| Compound | Space group | Case | Functional | Remark | Result |
|---|---|---|---|---|---|
| m-HfO₂(010) with TiN(001) top and bottom electrodes and 3.7 additional O atoms per nm² | - | Ti atom (bonded to 2 O at 1.91 to 2.51 Å and 5 N at 2.11 to 2.40 Å; bonded to the added O; 0.3 Å outside the electrode's outer plane) at interstitial O (2.0 Å into the monoclinic HfO2(010) from the electrode's outer plane) in a stack | LAK ΔSCF on r2SCAN geometries | atoms' shifts narrowly missed their lab check; one small model of the interface; includes a wider rearrangement of the stack | XPS binding-energy shift of Ti 2p from the same atom's defect-free value 0.41 eV |
| amorphous HfO2 and amorphous SiO2 between TiN(001) electrodes with 1.7 more O per nm² | - | Ti atom (bonded to 1 F at 1.98 Å and 5 N at 2.03 to 2.22 Å; bonded to the added F; in the electrode's outer plane against the amorphous HfO2) at interstitial F (1.8 Å into the amorphous HfO2 from the electrode's outer plane) in a stack | PBEsol ΔSCF on r2SCAN geometries | atoms' shifts narrowly missed their lab check; one small model of the interface; includes a wider rearrangement of the stack | XPS binding-energy shift of Ti 2p from the same atom's defect-free value 0.19 eV; Ti 2p chemical shift due to initial-state effects, relative to the same atom in the defect-free system 0.14 eV; Ti 2p ΔBE, final-state part (with defect minus without, same atom) 0.05 eV |
| anatase TiO2 | I41/amd | N on O's site next to N on O's site, charge +2, atom: Ti with 4 O at 1.87 to 1.91 Å and 2 N at 1.99 to 2.14 Å, 2.0 Å from the defect | HSE06 ΔSCF on r2SCAN geometries | such values missed their lab check, which had only other elements | binding-energy shift of the Ti 2p photoemission peak from its position in the defect-free material -0.85 eV |
| amorphous SiO2 between TiN(001) electrodes with 1.7 more O per nm² | - | Ti atom (bonded to 5 N at 2.01 to 2.15 Å; 3.0 Å from the defect's centre; in the electrode's outer plane) at C on O's site (2.7 Å into the amorphous SiO2 from the electrode's outer plane) in a stack | LAK ΔSCF on r2SCAN geometries | atoms' shifts narrowly missed their lab check; one small model of the interface; atoms move off their sites | XPS binding-energy shift of Ti 2p from the same atom's defect-free value 0.08 eV |
| monoclinic HfO2(001) between Ti3AlC(001) electrodes | - | Ti atom (bonded to 1 H at 2.03 Å, 2 C at 2.10 to 2.11 Å and 2 Al at 2.80 to 2.96 Å; bonded to the added H; 4.1 Å into the electrode from the electrode's outer plane) at interstitial H (4.1 Å into the electrode from the electrode's outer plane) in a stack | PBEsol ΔSCF on r2SCAN geometries | atoms' shifts narrowly missed their lab check; one small model of the interface; the stack's own moments are left out | XPS binding-energy shift of Ti 2p from the same atom's defect-free value -0.02 eV; Ti 2p chemical shift due to initial-state effects, relative to the same atom in the defect-free system -0.01 eV; Ti 2p ΔBE, final-state part (with defect minus without, same atom) -0.01 eV |
| tetragonal SrTiO3 | I4/mcm | W on Ti's site, charge +2, atom: Ti with 6 O at 1.93 to 1.98 Å, 5.5 Å from the defect | PBEsol ΔSCF on r2SCAN geometries | such values missed their lab check, which had only other elements | binding-energy shift of the Ti 2p photoemission peak from its position in the defect-free material 0.06 eV |